Formula, Method, log10 of the forward rate constant in s⁻¹ at 200 °C, log10 of the forward rate constant in s⁻¹ at 300 °C, log10 of the forward rate constant in s⁻¹ at 400 °C, "log10 of the reverse rate constant in s⁻¹ at 300 °C, per site at unit coverages"
the reaction RuF4* → RuF3* + F* on Ru(0001), harmonic transition-state theory on RPBE//rev-vdW-DF2, 12.4, 12.4, 12.5, 6.6